Calculated properties

ωB97M-V/SMD//B3LYP-D4 run on the aqueous cleavage of the Si-Si bond of Si(OH)3-SiH3 (a cluster model of silicon) by HF with H3O⁺, 3 further explicit waters, etchant at 1 mol/L, its parts already together, associative path (remark: this method missed its lab check) finished: electronic energy of the reactant complex relative to the separated reactants = -39.6 kJ/mol, electronic energy of the first transition state relative to the separated reactants (Si-F forms and H transfer) = -14.1 kJ/mol, electronic energy of the intermediate relative to the separated reactants (adduct) = -24.0 kJ/mol, electronic energy of the second transition state relative to the separated reactants (Si-Si breaks and 2 H transfers) = 21.6 kJ/mol, electronic energy of the product complex relative to the separated reactants = -176.4 kJ/mol
r2SCAN meta-GGA run on AlN (aluminum nitride), H_i center finished: Bader charge of the H atom (defect charge +1) = 0.24 e, Bader charge of the H atom (defect charge -1) = -0.87 e
r2SCAN+rVV10//rev-vdW-DF2 run on the reaction CH2NH* → CHNH* + H* on Mo(321) (remark: not checked against measurements) finished: reaction energy (each species adsorbed separately) = -0.55 eV
r2SCAN on r2SCAN+rVV10 geometries run on amorphous SiCN:H with a hydrogen content of 39 at.% (simulation cell Si36N22C28H54), reaction Si-H + HCl → Si-Cl + H2 of one molecule with one Si-H bond, at one 1.5 Å bond picked for a low product, with the attacked Si bonded to 1 H, 1 N and 2 C, and the leaving H to 1 Si (remark: barely checked against measurements; the glass is a bond-switching model; probably about 0.2 eV too low, to judge by coupled cluster on molecules) finished: transition-state energy (relative to the free gas and the empty glass) = 1.13 eV, activation barrier (from the molecule's lowest state beside the bond) = 1.30 eV
r2SCAN meta-GGA run on diamond-structure Si (Fd-3m) in which Ga replaces 1.56% of the atoms (N_Ga = 7.7×10²⁰ cm⁻³), periodic charge-neutral doping, pristine r2SCAN lattice constants (remark: not checked against measurements) finished: calculated change in the band gap from the dopants' lattice strain alone = 0.004 eV
HSE06 hybrid DFT run on zinc-blende InP (space group F-43m), O on P's site, charge 0, spin 1/2, about Td symmetry, nucleus: P with 4 In at 2.56 Å, 7.23 Å from the atom with the most spin, mean of 12 alike, the higher in isotropic coupling's size of 2 such (remark: the isotropic part lacks core polarization) finished: isotropic ³¹P hyperfine coupling a = 3.34 MHz, axial ³¹P hyperfine coupling b (A∥ = a + 2b) = 0.42 MHz
r2SCAN-D4/SMD//B3LYP-D4 run on aqueous reaction SiF3-NHSiH3 + OH⁻ (Si–N scission, SiN_x cluster model), plus 3 explicit H2O, etchant conc. 1 M, proceeding associatively (remark: this method missed its lab check; in ωB97M-V/SMD it lies below a neighboring minimum, so is no barrier from that side) finished: Gibbs energy of the third transition state relative to the separated reactants (H transfer, 25 °C) = -32.6 kJ/mol
HSE06 hybrid DFT run on cubic Laves phase Al2Y (remark: not checked against measurements) finished: ballistic conductance per area (across the (001) plane) = 0.403 ×10¹⁵ S/m², ballistic conductance per area (across the (110) plane) = 0.413 ×10¹⁵ S/m², ballistic conductance per area (across the (111) plane) = 0.407 ×10¹⁵ S/m², ballistic conductance per area (mean over all planes) = 0.413 ×10¹⁵ S/m²